crystal & space group & system & theory & remark & result \\
\hline
gas-phase reaction Ni(guan)2 → Ni(guan) + guan & - & guan: N,N'-diisopropyl-2-dimethylamidoguanidinato & PBE0-D3(BJ) & not checked against measurements; a ground state's spin is unsure & bond dissociation enthalpy, ΔH_298 351.0 kJ mol⁻¹; entropy of reaction, ΔS$_{rxn}$ (T = 298 K, P = 1 bar) 254 J/(mol K) \\
a Si dangling bond (backed by two Ge and one Si) near the interface of HfO2/SiO2 on Si0.75Ge0.25(001) strained to Si & - & 0.6 Å into the Si0.75Ge0.25 from interface 4, the lower (001) face of Si0.75Ge0.25 against SiO2, total charge 0, reaction: Si• + H2O → Si-OH + H & r2SCAN + harmonic transition-state theory & one path at one site in one model; the released atom ends up bonded, not free; may include a change elsewhere in the stack; only H's modes are counted; no tunnelling; not checked against measurements & ratio of forward rate constants for H and D, k$_f$(H)/k$_f$(D), at 125 °C 6.9; ratio of forward rate constants for H and D, k$_f$(H)/k$_f$(D), at 400 °C 3.1; reverse-rate isotope ratio, H over D, at T = 125 °C 3.0; reverse-rate isotope ratio, H over D, at T = 400 °C 2.0 \\
surface reaction AlClI$_3$* → AlClI$_2$* + I* on the Al-terminated γ-TiAl(110) surface & - & - & RPBE//rev-vdW-DF2 & a bond is so stretched that an adsorbate may be little more than its pieces; only an estimate, as no saddle converged & barrier height from the adsorbed reactant to the transition state 0.02 eV \\
carbon as an impurity at the asymmetrical 52.2° (3 $\bar{4}$ 0)//(2 $\bar{1}$1 10) boundary (Σ = 75) in NiAl with the CsCl structure & - & minimum-energy arrangement found, solute density 1.63 atoms nm⁻² & LAK + Landauer transport & the same calculation in r2SCAN missed its lab check on pure metals' clean boundaries; the solute changed the boundary's structure; may not be converged & solute-induced increase in specific grain boundary resistance 0.036 fΩ m²; RA 0.814 fΩ m²; mean electron reflection probability for incidence from the (3 $\bar{4}$ 0) grain 45.3 %; mean electron reflection probability for incidence from the (2 $\bar{1}$1 10) grain 45.9 %; Landauer conductance per unit cross-sectional area 0.5603 ×10¹⁵ S/m² \\
(100)-oriented silicon with 13.5 × 10¹⁴ fluorine atoms/cm² added to its bare p(2×2) asymmetric-dimer surface & - & one impact of a neutral 50 eV Ar atom, incident at 75° from the normal, on a line that passes 1.42 Å from F 0.9 Å above the top and 1.69 Å from F 0.3 Å above the top, slab at 0 K, depths below the host's highest atom, negative above it & r2SCAN molecular dynamics & one trajectory, not a mean & depth of the impinging particle after 26 fs of simulation time -2.85 angstrom; depth of the impinging particle after 30.2 fs of simulation time -2.72 angstrom; depth of the impinging particle after 40.5 fs of simulation time -2.45 angstrom; depth of the impinging particle after 56.5 fs of simulation time -2.42 angstrom; depth of the impinging particle after 87.4 fs of simulation time -2.78 angstrom; depth of the impinging particle after 118.2 fs of simulation time -3.38 angstrom \\
sub-stoichiometric tetragonal HfO$_2$ (P42/nmc) with 1.56% uncompensated vacancies on O sites & - & lattice-matched to the (111) plane of the polar phase at 0% biaxial strain, in its own lowest-energy orientation, Hf$_{32}$O$_{63}$ supercell & r2SCAN+rVV10 & - & CN_eff(Hf) 6.5; mean bond length around Hf 2.138 angstrom; CN_eff(O) 3.3; mean bond length around O 2.137 angstrom \\
an isolated pair of neutral I and Hg atoms & - & lowest electronic state found, relative to the separate atoms & scalar-relativistic PBE0 & not checked against measurements & interaction energy at a separation of 2.6 Å -0.654 eV \\
amorphous multicomponent oxide with In, Ga and Zn cations in a mole ratio of 4:2:3 & - & Zn atom (bonded to 3 O and 1 H; to 4 O without the defect; 1.75 Å from the defect) at interstitial H (charge -1; as H on metal; nearest metals Zn at 1.7 Å, Zn at 1.8 Å, In at 2.4 Å, In at 3.2 Å and Ga at 3.2 Å) & r²SCAN & such values missed their lab check; a learned potential made the glass; usually not the lowest form at this charge; includes a lasting rearrangement of the glass & C_Q(⁶⁷Zn) 17.6 MHz; EFG asymmetry parameter η 0.81 \\
CH$_2$CCH(ads) → CH$_2$C(ads) + CH(ads) on mixed-terminated (N/Ti) TiN(100) & - & - & rev-vdW-DF2 & this method missed its lab check & barrier height from the adsorbed reactant to the transition state 1.90 eV \\
O vacancy with one extra H atom near the interface between (001)-oriented bixbyite In$_2$O$_3$ and an amorphous Al$_2$O$_3$ overlayer & - & 1.2 Å into the a-Al$_2$O$_3$ from interface 1 & HSE06 & one site in one model & net spin moment, q = +1 0.00 Bohr magnetons; distance from the H atom to its nearest bonded neighbor, Al, in the +1 charge state 1.647 angstrom; Q(H) from IAO analysis, charge state +1 -0.26 e \\
amorphous HfO2 on amorphous InGaZnO4 & - & O atom (bonded to 2 Ga at 1.84 to 1.88 Å and 1 In at 2.07 Å; 4.5 Å from the defect's centre; 4.3 Å into the amorphous InGaZnO4 from the interface) at an O vacancy (charge +2; 6.5 Å into the amorphous InGaZnO4 from the interface) in a stack & PBEsol ΔSCF on HSE06 geometries & atoms' shifts narrowly missed their lab check; one small model of the interface & E$_B$ − ⟨E$_B$⟩ for O 1s (average taken inside the amorphous InGaZnO$_4$ without the defect) 0.45 eV; O 1s ΔBE (initial-state part, ref. mean BE inside a-InGaZnO$_4$ without the defect) 0.15 eV; final-state contribution to the O 1s core-level shift relative to the mean line inside defect-free amorphous InGaZnO$_4$ 0.30 eV \\
Al-terminated Al$_3$Ti(110) slab carrying adsorbed Al(CH$_3$CH(CH$_3$)O)Cl$_2$ & - & - & detailed balance with unit sticking on RPBE//rev-vdW-DF2 & the same calculation in rev-vdW-DF2 missed its lab check on binding energies & log₁₀ of the desorption rate coefficient in s⁻¹ at 200 °C 3.3; log₁₀ of the desorption rate coefficient in s⁻¹ at 300 °C 5.9; log₁₀ of the desorption rate coefficient in s⁻¹ at 400 °C 7.6 \\
zinc-blende InAs & F-43m & interstitial Mg & r2SCAN+rVV10 & - & Bader charge of the Mg atom in charge state +2 1.63 e \\
Ba1 Zn5 & Cmcm & r²SCAN geometry, cell setting with c < b < a & PBEsol & - & ballistic-limit conductance per cross-sectional area, current crossing the (001) plane 0.446 ×10¹⁵ S/m²; ballistic-limit conductance per cross-sectional area, current crossing the (100) plane 0.333 ×10¹⁵ S/m²; ballistic-limit conductance per cross-sectional area, current crossing the (010) plane 0.373 ×10¹⁵ S/m²; ballistic-limit conductance per cross-sectional area, current crossing the (110) plane 0.357 ×10¹⁵ S/m²; ballistic-limit conductance per cross-sectional area, current crossing the (101) plane 0.432 ×10¹⁵ S/m²; ballistic-limit conductance per cross-sectional area, current crossing the (011) plane 0.429 ×10¹⁵ S/m² \\
Co(CO)$_3$(NO) adsorbed on hydroxylated m-ZrO$_2$($\bar{1}$11), 4.5 bridging OH nm⁻² & - & 0.75 intact molecules per nm² & r2SCAN+rVV10 & not checked against measurements & E$_{ad}$ (negative values indicate attraction to the surface) -0.64 eV \\
free pair of neutral molybdenum and gold atoms & - & lowest state found, classical two-body scattering using the repulsive portion of V(R), COM collision energy & scalar-relativistic PBE0 & not checked against measurements & momentum-transfer cross section at 100 eV 5.20 Å²; momentum-transfer cross section at 300 eV 3.42 Å²; momentum-transfer cross section at 1000 eV 2.02 Å²; momentum-transfer cross section at 3000 eV 1.13 Å² \\
amorphous Si3N4 with 4.3 NH2 and 4.3 NH per nm² & - & reaction [C5H7O2]* + Mo(C6H6)2 → [C5H7O2]Mo(C6H6)* + C6H6 at a full inhibitor layer of acetylacetone (enol) (bound by Hacac + NH2* → C5H7O2* + NH3; 3.4 per nm²), 1.16 nm² cell, gas at 10 Pa & transition-state theory on rev-vdW-DF2//r2SCAN+rVV10 & not checked against measurements; from a constrained structure, not a true saddle; its edge-sharing tetrahedra may be unusually reactive; one patch of a glass that a learned potential made; the slab has a lower form; the top may be a constrained point on the way into the layer; with estimated vibrations & base-10 logarithm of the reverse rate coefficient in s⁻¹ at 250 °C 8.7 \\
HF adsorbed on bare Ru(10-10) & - & coverage 1.09 per nm², intact & r2SCAN+rVV10 & - & Bader charge on the adsorbate (net, positive for electron loss) -0.06 e; work function shift upon adsorption 0.04 eV \\
rutile TiO$_2$ with 4 Ti replaced by Te in a supercell of 8 formula units & - & one quasirandom arrangement, vanishing stress tensor, sp. gr. P1 & r2SCAN+rVV10 & not checked against measurements; functionals give different forms of the rutile cell & CN_eff(Te) 3.6; maximum tellurium offset with respect to its site in the ideal structure 0.34 angstrom; maximum oxygen offset with respect to its site in the ideal structure 0.59 angstrom \\
rutile TiO2 with 1 Ge for Ti in 16 formula units & - & stress-free, space group Fmmm, the ideal rutile cell's axes a ≤ b, single domain at 0 K and fixed strain & PBEsol & the same calculation in r2SCAN+rVV10 missed its lab check; a very soft mode makes the permittivity uncertain along one axis; functionals disagree over twofold along one direction; undoped rutile TiO2 comes out much too soft & avg. static dielectric constant κ 426; ε$_s$ along a 258; total (electronic + ionic) dielectric constant along b 258; static relative permittivity along the c axis 760 \\
*CH$_2$NH → *CHNH + *H on the Ni/Si-terminated NiSi(111) facet & - & - & harmonic transition-state theory on RPBE//rev-vdW-DF2 & - & log10 of the forward rate coefficient in s⁻¹ at 200 °C 5.6; log10 of the forward rate coefficient in s⁻¹ at 300 °C 7.0; log10 of the forward rate coefficient in s⁻¹ at 400 °C 8.0; 300 °C reverse rate constant per site at unit coverages, log10(k/s⁻¹) 8.3; log10 of the reactive sticking probability at 300 °C 0.0 \\
amorphous Al2O3 with 7.2 OH per nm² & - & reaction O-H* + Mo(PhEt)2 → O-Mo(PhEt)(PhEt·H)* (Mo(PhEt)2 = bis(ethylbenzene)molybdenum) at a full inhibitor layer of acetylacetone (enol) (bound by Hacac + OH* → C5H7O2* + H2O; 3.6 per nm²), less one molecule per cell,, 1.11 nm² cell & r2SCAN+rVV10 & not checked against measurements; a lower path may exist; an unconfirmed saddle; crowded by its periodic images; one patch of a glass that a learned potential made; the slab has a lower form & activation barrier from the adsorbed state 3.18 eV \\
the gas-phase dissociative electron attachment e⁻ + TiF4(NH3) → TiF3(NH3) + F⁻ & - & - & r2SCAN-D4//ωB97X-D3(BJ) & not checked against measurements & thermochemical reaction threshold ΔE(0 K) 2.64 eV \\
molybdenum & Im$\bar{3}$m & freestanding (111) thin film (t = 1.18 nm), 13-layer slab at 300 K, current in the [1$\bar{2}$1] direction & r²SCAN & not checked against measurements & conductance per unit width in the ballistic limit (Fermi energy shifted by -0.2 eV) 9.87 G₀/nm; conductance per unit width in the ballistic limit (Fermi energy shifted by -0.1 eV) 8.46 G₀/nm; conductance per unit width in the ballistic limit (Fermi energy shifted by +0.1 eV) 6.31 G₀/nm; conductance per unit width in the ballistic limit (Fermi energy shifted by +0.2 eV) 7.47 G₀/nm \\